Calculated properties

With SevenNet-l3i5 (machine-learned potential), we obtain for cubic Mn2 Nb1 Zr1 (Fm-3m) a bulk modulus of 145 GPa.
With SevenNet-l3i5 (machine-learned potential), we obtain for Ta5Nb5C2N3 (P3m1) a bulk modulus of 245 GPa.
Calculations on SrSn2Se3 (P-3m1) with SevenNet-0 (machine-learned potential) yield a bulk modulus of 44 GPa.
Calculations on tetragonal La4 Se5 Y1 (I4/m) with PBEsol yield a bulk modulus of 79 GPa.